Relaxed structures from a DFT study of these cases:
- an O vacancy with added Cl near the interface of nitrided SiO2 on the polar faces of 4H-SiC
- an O vacancy near the interface of nitrided SiO2 on the polar faces of 4H-SiC

They can include metastable forms and reference structures, such as a clean host or a free molecule. Learned potentials proposed many of the starting structures, and made any amorphous part.

A periodic cell (C83ClH3N13O61Si122, charge +1), relaxed in r2SCAN:
283
Lattice="11.0972 0 0 -0.4268 11.089 0 -0.4669 -0.38 26.8402" pbc="T T T"
C 7.985 0.702 0.549
C 2.028 2.059 0.714
C 3.289 7.287 0.689
C 0.211 7.948 0.677
C 10.131 2.937 0.795
C 6.343 6.516 0.75
N 5.007 1.38 0.921
C 1.218 5.058 0.863
N 8.376 8.788 0.882
N 5.407 9.569 0.863
N 2.451 10.252 0.94
N 10.545 10.973 0.895
N 7.097 3.609 0.967
N 4.195 4.286 0.97
N 9.253 5.825 1
Si 7.104 10.009 1.25
Si 9.731 1.136 1.306
Si 6.681 1.905 1.348
Si 5.029 7.855 1.273
Si 1.996 8.552 1.322
Si 10.048 9.29 1.286
Si 1.578 0.326 1.358
Si 3.759 2.591 1.357
Si 0.766 3.333 1.421
Si 8.779 4.137 1.423
Si 5.844 4.779 1.43
Si 2.947 5.516 1.423
Si 8.051 7.078 1.395
Si 4.14 10.761 1.356
Si -0.155 6.251 1.459
C 1.579 0.382 3.248
C 9.685 1.137 3.212
C 6.71 1.862 3.241
C 4.995 7.777 3.193
C 1.994 8.501 3.223
C 10.127 9.243 3.204
C 7.13 10.033 3.182
C 4.143 10.738 3.246
C 3.714 2.596 3.256
C 0.747 3.338 3.29
C 8.833 4.092 3.294
C 5.857 4.832 3.298
C 2.884 5.568 3.292
C -0.118 6.292 3.312
C 7.981 7.061 3.273
Si 8.839 10.491 3.837
Si 6.277 0.145 3.871
Si 3.288 0.874 3.885
Si 0.301 1.609 3.879
Si 8.408 2.358 3.882
Si 5.427 3.095 3.892
Si 2.455 3.833 3.906
Si 10.549 4.566 3.914
Si 7.558 5.333 3.912
Si 4.585 6.068 3.897
Si 1.593 6.791 3.899
Si 9.691 7.543 3.896
Si 6.7 8.302 3.85
Si 3.711 9.011 3.854
Si 0.723 9.742 3.865
C 8.837 10.488 5.749
C 6.277 0.146 5.777
C 3.291 0.881 5.783
C 0.301 1.615 5.775
C 8.413 2.359 5.78
C 5.433 3.102 5.785
C 2.449 3.842 5.794
C 10.55 4.577 5.797
C 7.559 5.333 5.797
C 4.581 6.072 5.788
C 1.589 6.799 5.792
C 9.689 7.545 5.787
C 6.695 8.291 5.764
C 3.712 9.012 5.768
C 0.728 9.744 5.768
Si 1.582 0.378 6.388
Si 9.69 1.118 6.382
Si 6.707 1.868 6.404
Si 3.728 2.608 6.401
Si 0.737 3.344 6.398
Si 8.834 4.093 6.395
Si 5.853 4.833 6.409
Si 2.877 5.572 6.404
Si -0.126 6.313 6.397
Si 7.979 7.059 6.404
Si 4.995 7.793 6.405
Si 2.009 8.522 6.409
Si 10.118 9.267 6.398
Si 7.129 10.007 6.393
Si 4.142 10.738 6.401
C 1.584 0.377 8.276
C 9.69 1.117 8.269
C 6.707 1.875 8.302
C 3.734 2.615 8.287
C 0.737 3.349 8.286
C 8.828 4.102 8.275
C 5.848 4.834 8.304
C 2.878 5.575 8.289
C -0.131 6.323 8.28
C 7.98 7.059 8.303
C 4.993 7.79 8.304
C 2.007 8.524 8.315
C 10.12 9.273 8.3
C 7.127 10.008 8.296
C 4.14 10.74 8.307
Si -0.117 -0.092 8.922
Si 7.987 0.642 8.919
Si 4.998 1.379 8.928
Si 2.035 2.092 8.878
Si 10.096 2.851 8.854
Si 7.13 3.607 8.92
Si 4.144 4.341 8.937
Si 1.164 5.109 8.88
Si 9.269 5.823 8.914
Si 6.272 6.561 8.932
Si 3.288 7.293 8.945
Si 0.294 8.036 8.939
Si 8.413 8.786 8.926
Si 5.419 9.507 8.934
Si 2.43 10.248 8.943
C 2.045 2.084 10.746
C 10.087 2.853 10.712
C 1.164 5.124 10.748
C -0.111 -0.079 10.841
C 7.988 0.651 10.831
C 4.994 1.382 10.838
C 7.137 3.615 10.826
C 9.273 5.828 10.821
C 6.274 6.562 10.836
C 8.415 8.798 10.828
C 5.412 9.499 10.843
C 4.146 4.345 10.853
C 3.278 7.288 10.86
C 0.281 8.037 10.856
C 2.422 10.246 10.863
Si 0.736 3.352 11.144
Si 9.71 1.161 11.418
Si 6.7 1.892 11.423
Si 8.868 4.097 11.399
Si 7.988 7.068 11.426
Si 7.117 10.012 11.439
Si 1.591 0.411 11.494
Si 3.703 2.619 11.455
Si 5.861 4.841 11.471
Si 2.844 5.56 11.483
Si -0.119 6.298 11.477
Si 4.983 7.766 11.488
Si 1.985 8.513 11.484
Si 10.119 9.295 11.468
Si 4.137 10.739 11.454
C 0.737 3.346 12.872
C 6.686 1.905 13.333
C 8.908 4.097 13.328
C 7.997 7.083 13.296
C 7.106 10.025 13.336
C 9.724 1.189 13.363
C 3.688 2.628 13.372
C 5.901 4.85 13.396
C 2.823 5.524 13.427
C -0.129 6.278 13.441
C 4.964 7.739 13.419
C 1.966 8.506 13.375
C 10.111 9.332 13.387
C 4.134 10.73 13.351
C 1.588 0.434 13.494
Si 8.413 2.408 13.784
Si 6.25 0.167 13.925
Si 0.377 1.865 13.906
Si 2.218 3.762 13.887
Si -0.359 4.416 13.89
Si 7.653 5.367 13.914
Si 3.679 8.998 13.937
Si 8.797 10.555 13.926
Si 3.328 0.904 14.001
Si 5.407 3.156 13.996
Si 9.675 7.603 13.961
Si 6.692 8.276 13.967
Si 4.544 5.98 14.063
Si 1.567 6.755 14.089
Si 0.719 9.76 14.08
C 0.741 3.329 15.197
O 7.954 5.474 15.53
H 6.712 8.284 15.45
O 3.622 0.978 15.631
O 3.486 8.96 15.563
O 8.537 10.714 15.583
N 6.272 0.406 15.685
O 4.536 5.676 15.704
N 9.496 7.805 15.675
N 5.37 3.106 15.759
N 0.736 9.445 15.83
N 1.628 6.812 15.869
Cl 8.566 2.508 16.024
Si 7.822 0.47 16.337
Si 5.021 1.482 16.306
H 0.73 3.308 16.287
Si 2.136 8.452 16.313
Si 8.974 6.354 16.439
Si 4.993 4.498 16.749
O 10.34 5.465 16.7
Si -0.619 8.79 16.713
Si 0.605 6.263 17.184
O 6.124 5.162 17.71
O 0.024 7.692 17.731
O 3.909 3.914 17.847
O 8.193 6.796 17.753
O 2.594 8.435 17.841
O 9.751 9.7 17.84
O 7.803 0.54 17.887
O 4.897 1.506 17.918
O 1.151 5.641 18.598
Si 6.873 6.323 18.552
Si 3.992 2.576 18.783
O 5.944 7.632 18.781
O 0.278 0.626 18.868
O 2.515 1.969 19.008
Si 10.025 10.431 19.261
Si 2.446 8.827 19.392
O 2.09 10.406 19.414
Si 7.599 0.25 19.465
Si 1.721 0.718 19.617
O 5.977 10.258 19.564
O 7.454 5.732 19.925
Si 5.489 8.73 19.885
O 8.598 10.757 19.888
Si 0.675 6.337 20.033
O 10.137 6.169 20.116
O 1.395 7.807 20.089
O 3.897 8.679 20.072
O 7.45 1.69 20.166
O 4.654 2.787 20.228
O -0.336 9.756 20.571
Si 8.809 5.485 20.779
O 8.942 3.86 20.923
O 1.398 0.835 21.213
O 6.164 8.309 21.282
Si 7.935 2.67 21.387
O 1.2 5.618 21.388
Si 5.132 2.585 21.761
O 6.558 3.342 21.93
Si 0.21 10.621 21.859
O 5.434 1.038 22.163
O 8.557 6.161 22.214
O 7.536 10.378 22.186
O 8.664 1.775 22.521
Si 6.569 9.15 22.593
O 10.496 -0.059 22.785
O 3.981 3.095 22.752
O 1.273 9.867 22.818
Si 8.95 0.259 23.023
Si 1.297 5.763 22.995
O 5.278 9.783 23.317
O 2.342 6.912 23.436
Si 7.73 6.59 23.517
O 7.346 8.15 23.549
Si 5.267 0.225 23.558
O 1.836 4.358 23.552
O 6.399 5.68 23.66
O -0.101 6.109 23.719
O 3.704 0.226 23.88
Si 3.185 3.64 24.042
Si 2.039 10.338 24.177
O 8.599 -0.034 24.59
O 4.591 7.293 24.674
O 6.133 0.873 24.785
O 4.206 4.653 24.781
Si 5.298 5.839 24.824
O 8.64 6.476 24.823
Si 2.996 7.506 24.783
O 2.59 9.043 24.945
O 1.5 0.106 25.137
O 2.646 2.513 25.068
Si 10.141 6.027 25.093
O -0.057 2.126 25.2
O 8.278 2.348 25.339
Si 7.595 0.855 25.52
O 10.013 4.444 25.459
Si 1.421 1.634 25.68
Si 9.741 2.891 25.815
O 2.535 6.682 26.113
O -0.28 7.136 26.108
O 6.132 5.857 26.202
H 0.8 4.682 26.614

A periodic cell (C83ClH3N13O61Si122, net moment 1 μB), relaxed in r2SCAN:
283
Lattice="11.0972 0 0 -0.4268 11.089 0 -0.4669 -0.38 26.8402" pbc="T T T"
C 7.992 0.71 0.537
C 2.034 2.064 0.707
C 6.346 6.522 0.744
C 3.295 7.293 0.681
C 0.217 7.952 0.668
C 10.138 2.941 0.787
N 5.012 1.386 0.912
C 1.225 5.064 0.857
N 8.381 8.794 0.872
N 5.412 9.574 0.853
N 2.456 10.258 0.931
N 10.55 10.978 0.887
N 7.102 3.616 0.957
N 4.2 4.292 0.962
N 9.259 5.83 0.989
Si 7.11 10.015 1.243
Si 9.736 1.141 1.301
Si 6.687 1.912 1.341
Si 5.034 7.861 1.268
Si 2.001 8.558 1.316
Si 10.053 9.295 1.28
Si 1.583 0.331 1.354
Si 3.764 2.596 1.353
Si 0.772 3.338 1.417
Si 8.785 4.143 1.416
Si 5.849 4.784 1.425
Si 2.952 5.522 1.418
Si 8.056 7.083 1.388
Si 4.145 10.767 1.35
Si -0.15 6.257 1.453
C 1.583 0.388 3.24
C 9.689 1.144 3.203
C 6.715 1.869 3.231
C 3.718 2.603 3.248
C 4.999 7.784 3.184
C 1.998 8.508 3.214
C 10.131 9.249 3.195
C 7.135 10.04 3.172
C 4.147 10.745 3.237
C 0.751 3.344 3.282
C 8.838 4.099 3.284
C 5.861 4.839 3.29
C 2.889 5.575 3.284
C -0.114 6.299 3.303
C 7.986 7.068 3.263
Si 6.705 8.309 3.845
Si 3.715 9.018 3.85
Si 8.843 10.498 3.833
Si 6.282 0.152 3.865
Si 3.292 0.881 3.88
Si 0.305 1.616 3.875
Si 8.412 2.365 3.877
Si 5.431 3.102 3.888
Si 2.459 3.841 3.901
Si 10.553 4.573 3.909
Si 7.563 5.34 3.907
Si 4.589 6.075 3.892
Si 1.597 6.799 3.895
Si 9.695 7.55 3.891
Si 0.727 9.749 3.861
C 8.84 10.496 5.74
C 6.28 0.154 5.767
C 3.294 0.889 5.774
C 0.304 1.623 5.766
C 8.416 2.367 5.77
C 5.436 3.11 5.776
C 2.452 3.851 5.784
C 10.553 4.586 5.788
C 7.562 5.341 5.788
C 4.583 6.08 5.779
C 1.592 6.807 5.784
C 9.692 7.553 5.778
C 6.698 8.298 5.753
C 3.714 9.02 5.758
C 0.731 9.752 5.76
Si 1.585 0.387 6.386
Si 9.694 1.127 6.381
Si 6.711 1.877 6.402
Si 3.73 2.618 6.398
Si 0.74 3.353 6.394
Si 8.838 4.101 6.393
Si 5.855 4.842 6.404
Si 2.879 5.581 6.402
Si -0.124 6.321 6.396
Si 7.982 7.067 6.401
Si 4.998 7.801 6.402
Si 2.011 8.53 6.407
Si 10.121 9.275 6.397
Si 7.132 10.014 6.389
Si 4.145 10.746 6.397
C 1.586 0.387 8.268
C 9.692 1.127 8.261
C 6.708 1.885 8.292
C 3.734 2.626 8.276
C 0.739 3.359 8.274
C 8.831 4.112 8.266
C 5.848 4.846 8.292
C 2.879 5.585 8.282
C -0.129 6.332 8.273
C 7.982 7.068 8.294
C 4.994 7.8 8.295
C 2.008 8.534 8.307
C 10.121 9.283 8.292
C 7.129 10.015 8.283
C 4.141 10.748 8.294
Si -0.115 -0.082 8.926
Si 7.989 0.649 8.917
Si 4.997 1.388 8.923
Si 2.035 2.103 8.877
Si 10.099 2.861 8.854
Si 7.131 3.62 8.917
Si 4.146 4.35 8.933
Si 1.165 5.117 8.879
Si 9.27 5.832 8.917
Si 6.274 6.571 8.929
Si 3.289 7.303 8.943
Si 0.294 8.046 8.938
Si 8.415 8.795 8.925
Si 5.422 9.518 8.931
Si 2.432 10.259 8.942
C 2.045 2.097 10.741
C 10.097 2.868 10.704
C 1.165 5.134 10.744
C -0.112 -0.066 10.832
C 7.986 0.651 10.811
C 4.992 1.393 10.814
C 7.131 3.638 10.807
C 4.145 4.357 10.844
C 9.272 5.835 10.812
C 6.275 6.576 10.828
C 0.282 8.048 10.849
C 8.416 8.807 10.821
C 5.414 9.511 10.835
C 3.28 7.299 10.853
C 2.424 10.257 10.856
Si 0.735 3.362 11.151
Si 9.693 1.19 11.437
Si 6.713 1.909 11.415
Si 3.707 2.627 11.448
Si 8.865 4.087 11.42
Si 7.993 7.075 11.424
Si 7.121 10.026 11.436
Si 4.142 10.756 11.449
Si 1.587 0.423 11.493
Si 5.862 4.853 11.463
Si 2.844 5.57 11.479
Si -0.123 6.306 11.476
Si 4.985 7.781 11.483
Si 1.985 8.526 11.48
Si 10.12 9.312 11.465
C 0.733 3.357 12.879
C 6.634 1.913 13.293
C 8.921 4.14 13.347
C 7.997 7.096 13.294
C 7.114 10.047 13.33
C 4.142 10.741 13.347
C 9.76 1.179 13.367
C 3.686 2.643 13.361
C 5.902 4.865 13.385
C 2.826 5.537 13.419
C -0.124 6.291 13.435
C 4.967 7.755 13.412
C 1.968 8.519 13.371
C 10.114 9.341 13.383
C 1.597 0.446 13.491
Si 8.4 2.403 13.537
Si 6.26 0.196 13.924
Si 0.375 1.871 13.92
Si 2.218 3.772 13.884
Si -0.364 4.427 13.901
Si 7.654 5.377 13.923
Si 3.682 9.014 13.93
Si 8.807 10.575 13.941
Si 3.339 0.918 13.995
Si 5.408 3.167 13.983
Si 9.677 7.614 13.955
Si 6.697 8.3 13.96
Si 4.549 5.995 14.052
Si 1.568 6.767 14.076
Si 0.718 9.776 14.075
C 0.757 3.346 15.202
H 6.71 8.303 15.443
O 7.914 5.505 15.545
O 3.647 0.996 15.624
O 3.482 8.969 15.558
O 8.549 10.73 15.583
N 6.316 0.468 15.662
N 5.375 3.139 15.746
O 4.537 5.704 15.697
N 9.492 7.814 15.673
N 0.733 9.456 15.83
N 1.625 6.821 15.861
Si 5.058 1.505 16.281
H 0.753 3.325 16.292
Si 2.131 8.461 16.306
Si 7.873 0.55 16.353
Cl 8.661 2.479 16.388
Si 8.959 6.366 16.436
Si 4.995 4.52 16.734
O 10.327 5.476 16.694
Si -0.626 8.802 16.709
Si 0.595 6.271 17.166
O 6.103 5.194 17.717
O 0.024 7.699 17.725
O 3.91 3.928 17.836
O 8.197 6.808 17.766
O 2.594 8.44 17.837
O 7.685 0.23 17.874
O 4.924 1.526 17.899
O 9.75 9.698 17.856
O 1.141 5.643 18.583
Si 6.875 6.335 18.555
Si 4.003 2.582 18.754
O 5.963 7.649 18.821
O 0.299 0.623 18.858
O 2.53 1.961 18.984
Si 10.025 10.447 19.26
Si 2.443 8.817 19.389
O 2.108 10.401 19.43
Si 7.581 0.208 19.464
Si 1.739 0.716 19.605
O 5.962 10.242 19.747
O 9.046 -0.267 19.91
O 7.452 5.721 19.924
Si 0.668 6.335 20.015
Si 5.476 8.702 19.951
O 7.433 1.694 20.089
O 10.133 6.162 20.118
O 1.378 7.807 20.082
O 3.879 8.636 20.093
O 4.639 2.787 20.217
O -0.337 9.768 20.574
Si 8.806 5.469 20.771
O 8.946 3.842 20.906
O 1.412 0.846 21.203
Si 7.926 2.648 21.328
O 1.201 5.615 21.372
O 6.117 8.232 21.355
Si 5.134 2.583 21.739
O 6.563 3.336 21.89
Si 0.219 10.637 21.85
O 5.444 1.04 22.156
O 8.554 6.139 22.212
O 7.585 10.291 22.186
O 8.626 1.73 22.466
Si 6.574 9.111 22.623
O 3.995 3.096 22.747
O 10.513 -0.035 22.79
O 1.281 9.878 22.81
Si 8.952 0.234 22.998
Si 1.3 5.761 22.976
O 5.311 9.799 23.346
O 2.342 6.911 23.425
O 1.84 4.356 23.535
Si 7.73 6.556 23.52
Si 5.281 0.239 23.556
O 7.336 8.112 23.595
O 6.4 5.642 23.661
O -0.095 6.109 23.708
O 3.716 0.229 23.872
Si 3.188 3.637 24.029
Si 2.051 10.34 24.166
O 8.589 -0.03 24.569
O 4.595 7.284 24.648
O 6.133 0.904 24.783
O 4.198 4.65 24.782
Si 5.296 5.829 24.817
O 8.644 6.432 24.823
Si 3.002 7.503 24.768
O 2.605 9.043 24.927
O 1.516 0.101 25.137
O 2.647 2.51 25.053
Si 10.155 6.019 25.086
O -0.051 2.11 25.194
O 8.293 2.354 25.322
Si 7.601 0.866 25.507
O 10.05 4.436 25.454
Si 1.429 1.629 25.676
Si 9.755 2.888 25.809
O 2.544 6.687 26.103
O -0.277 7.14 26.096
O 6.128 5.861 26.195
H 0.809 4.686 26.608

A periodic cell (C83ClH3N13O61Si122, net moment 1 μB), relaxed in r2SCAN:
283
Lattice="11.0972 0 0 -0.4268 11.089 0 -0.4669 -0.38 26.8402" pbc="T T T"
C 7.995 0.711 0.533
C 2.038 2.063 0.71
C 6.348 6.522 0.747
C 3.298 7.293 0.682
C 0.218 7.952 0.667
C 10.141 2.94 0.788
N 5.014 1.387 0.915
C 1.23 5.065 0.862
N 8.384 8.795 0.874
N 5.414 9.576 0.855
N 2.459 10.258 0.933
N 10.553 10.978 0.888
N 7.105 3.618 0.958
N 4.203 4.293 0.966
N 9.263 5.83 0.991
Si 7.113 10.018 1.242
Si 9.738 1.141 1.301
Si 6.69 1.913 1.339
Si 5.036 7.863 1.27
Si 2.004 8.559 1.315
Si 10.055 9.296 1.281
Si 1.586 0.331 1.356
Si 3.767 2.597 1.355
Si 0.775 3.339 1.418
Si 8.788 4.144 1.416
Si 5.852 4.786 1.428
Si 2.956 5.524 1.422
Si 8.059 7.084 1.389
Si 4.148 10.768 1.351
Si -0.147 6.257 1.454
C 1.585 0.39 3.243
C 9.691 1.146 3.205
C 6.718 1.871 3.231
C 5.001 7.787 3.187
C 2 8.51 3.215
C 10.133 9.251 3.197
C 7.137 10.043 3.173
C 4.15 10.747 3.239
C 3.72 2.605 3.251
C 0.754 3.346 3.284
C 8.84 4.101 3.285
C 5.864 4.841 3.293
C 2.892 5.578 3.288
C -0.111 6.301 3.305
C 7.988 7.07 3.264
Si 6.707 8.312 3.846
Si 8.845 10.501 3.834
Si 6.284 0.155 3.866
Si 3.294 0.884 3.882
Si 0.307 1.618 3.876
Si 8.415 2.368 3.878
Si 5.434 3.104 3.889
Si 2.461 3.844 3.904
Si 10.555 4.576 3.91
Si 7.565 5.343 3.909
Si 4.591 6.078 3.895
Si 1.599 6.801 3.897
Si 9.697 7.553 3.893
Si 3.717 9.02 3.851
Si 0.729 9.751 3.862
C 8.842 10.5 5.743
C 6.281 0.158 5.769
C 3.295 0.893 5.777
C 0.306 1.627 5.768
C 8.418 2.372 5.772
C 5.437 3.114 5.778
C 2.452 3.855 5.787
C 10.555 4.59 5.79
C 7.563 5.346 5.79
C 4.586 6.085 5.782
C 1.593 6.812 5.787
C 9.693 7.558 5.78
C 6.7 8.303 5.756
C 3.715 9.024 5.76
C 0.732 9.756 5.762
Si 1.586 0.391 6.388
Si 9.695 1.131 6.382
Si 6.712 1.881 6.403
Si 3.732 2.622 6.399
Si 0.741 3.357 6.397
Si 8.839 4.106 6.393
Si 5.857 4.846 6.407
Si 2.881 5.586 6.404
Si -0.122 6.326 6.398
Si 7.983 7.073 6.403
Si 4.999 7.807 6.404
Si 2.013 8.535 6.41
Si 10.122 9.279 6.399
Si 7.133 10.02 6.393
Si 4.146 10.749 6.399
C 1.588 0.393 8.27
C 9.694 1.132 8.263
C 6.709 1.891 8.293
C 3.734 2.632 8.277
C 0.738 3.365 8.279
C 8.832 4.119 8.266
C 5.85 4.852 8.296
C 2.88 5.591 8.284
C -0.129 6.338 8.275
C 7.983 7.076 8.297
C 4.995 7.807 8.299
C 2.009 8.54 8.311
C 10.122 9.289 8.295
C 7.13 10.023 8.289
C 4.142 10.753 8.297
Si -0.113 -0.077 8.925
Si 7.99 0.659 8.921
Si 4.996 1.394 8.922
Si 2.036 2.108 8.878
Si 10.096 2.867 8.856
Si 7.133 3.626 8.918
Si 4.146 4.356 8.935
Si 1.165 5.125 8.881
Si 9.271 5.839 8.917
Si 6.274 6.578 8.932
Si 3.291 7.31 8.947
Si 0.295 8.052 8.942
Si 8.415 8.803 8.929
Si 5.423 9.525 8.936
Si 2.433 10.265 8.946
C 2.042 2.103 10.742
C 10.086 2.873 10.708
C 1.164 5.142 10.744
C -0.108 -0.062 10.834
C 7.989 0.671 10.82
C 4.986 1.399 10.813
C 7.138 3.64 10.811
C 4.146 4.364 10.845
C 9.272 5.846 10.816
C 6.275 6.584 10.83
C 8.416 8.818 10.826
C 5.417 9.521 10.841
C 3.28 7.307 10.857
C 0.282 8.056 10.855
C 2.426 10.264 10.862
Si 0.731 3.37 11.148
Si 9.709 1.184 11.432
Si 6.694 1.915 11.408
Si 8.866 4.109 11.419
Si 7.99 7.087 11.429
Si 7.123 10.04 11.447
Si 1.59 0.43 11.5
Si 3.703 2.635 11.451
Si 5.864 4.861 11.465
Si 2.844 5.577 11.482
Si -0.122 6.315 11.481
Si 4.986 7.79 11.489
Si 1.986 8.533 11.487
Si 10.12 9.318 11.475
Si 4.143 10.763 11.459
C 0.73 3.367 12.873
C 9.732 1.209 13.341
C 6.65 1.932 13.263
C 8.903 4.114 13.33
C 7.995 7.104 13.298
C 7.116 10.059 13.339
C 3.683 2.653 13.363
C 5.9 4.877 13.381
C 2.822 5.544 13.421
C -0.131 6.297 13.439
C 4.966 7.766 13.416
C 1.968 8.527 13.376
C 10.111 9.355 13.392
C 4.147 10.754 13.358
C 1.594 0.455 13.5
Si 6.275 0.225 13.928
Si 0.36 1.881 13.905
Si 8.375 2.405 13.852
Si 2.209 3.779 13.885
Si -0.379 4.428 13.893
Si 7.656 5.376 13.917
Si 3.683 9.026 13.94
Si 8.805 10.603 13.949
Si 3.34 0.93 14.005
Si 5.414 3.177 13.971
Si 9.671 7.625 13.962
Si 6.697 8.311 13.968
Si 4.547 6.005 14.052
Si 1.564 6.772 14.081
Si 0.717 9.782 14.082
C 0.734 3.347 15.195
O 7.928 5.495 15.537
H 6.709 8.313 15.45
O 3.664 1.013 15.629
O 3.479 8.975 15.567
O 8.573 10.781 15.59
N 6.35 0.525 15.657
N 5.384 3.159 15.735
O 4.534 5.718 15.695
N 9.486 7.818 15.677
N 0.73 9.458 15.836
N 1.624 6.824 15.864
Si 5.079 1.529 16.281
H 0.722 3.322 16.285
Si 2.129 8.463 16.314
Si 7.884 0.54 16.429
Si 8.958 6.363 16.437
Si 4.993 4.531 16.729
O 10.328 5.478 16.692
Si -0.631 8.804 16.715
Cl 8.731 2.361 16.97
Si 0.593 6.272 17.168
O 6.096 5.204 17.714
O 0.019 7.699 17.726
O 3.906 3.931 17.824
O 8.192 6.804 17.765
O 2.586 8.435 17.847
O 7.545 -0.068 17.855
O 4.947 1.545 17.898
O 9.746 9.699 17.86
O 1.138 5.64 18.583
Si 6.872 6.335 18.561
Si 4.003 2.586 18.745
O 0.316 0.615 18.846
O 5.962 7.646 18.845
O 2.537 1.944 18.957
Si 10.018 10.463 19.256
Si 7.535 0.147 19.442
Si 2.43 8.8 19.403
O 2.117 10.388 19.452
Si 1.75 0.708 19.599
O 9.039 -0.216 19.881
O 7.447 5.709 19.924
O 5.935 10.209 19.873
O 7.375 1.659 20.019
Si 0.657 6.321 20.018
Si 5.454 8.662 20
O 10.125 6.13 20.121
O 1.346 7.802 20.086
O 3.856 8.584 20.117
O 4.607 2.792 20.22
O -0.357 9.786 20.58
O 8.934 3.792 20.848
Si 8.798 5.424 20.762
O 1.419 0.854 21.196
Si 7.9 2.602 21.258
O 1.201 5.604 21.372
O 6.085 8.163 21.4
Si 5.127 2.58 21.731
O 6.563 3.322 21.844
Si 0.219 10.652 21.849
O 5.441 1.038 22.153
O 8.551 6.063 22.221
O 7.649 10.194 22.171
O 8.58 1.674 22.401
Si 6.591 9.067 22.635
O 10.526 -0.007 22.798
O 4.007 3.101 22.756
O 1.28 9.882 22.804
Si 8.949 0.203 22.97
Si 1.302 5.75 22.976
O 2.35 6.895 23.423
O 5.358 9.809 23.357
O 1.836 4.342 23.535
Si 7.728 6.502 23.524
Si 5.293 0.238 23.555
O 7.337 8.059 23.612
O 6.393 5.598 23.671
O -0.09 6.107 23.709
O 3.728 0.21 23.868
Si 3.187 3.631 24.033
Si 2.056 10.332 24.161
O 8.568 -0.037 24.543
O 4.599 7.274 24.647
O 6.128 0.921 24.785
O 4.183 4.647 24.8
Si 5.292 5.816 24.823
O 8.643 6.385 24.828
Si 3.006 7.493 24.765
O 2.604 9.03 24.92
O 1.528 0.091 25.142
O 2.652 2.498 25.053
Si 10.163 6.008 25.088
O -0.046 2.092 25.197
O 8.306 2.35 25.312
Si 7.602 0.868 25.494
O 10.08 4.424 25.46
Si 1.436 1.618 25.677
Si 9.766 2.879 25.809
O 2.546 6.685 26.106
O -0.281 7.139 26.096
O 6.127 5.856 26.199
H 0.816 4.687 26.614
